Calculated properties

According to r2SCAN+rVV10, C9H11ClCu2O10 (Cmcm) has a hole mass (along b) of 13 m_e, a hole mass (along a) of 14 m_e and a hole mass (along c) of 17 m_e.